DFT results

Task: estimate the r²SCAN+rVV10 result for a neutral Sn vacancy in SrPd2SnAs [P4/nmm] (30-atom cell).
Answer: DOS near E$_{F}$ (about ±0.4 eV) 0.417 states/eV per atom